DFT results

Compound, Case, Functional, Density of states within about 0.2 eV of the Fermi level [states/eV per atom]
high-temperature tetragonal La2CuO4, -, revPBE, 0.158
tungsten vanadium sulfide (WVS4), "atomically thin sheet, in the WMoS4 lattice", LDA, 0.499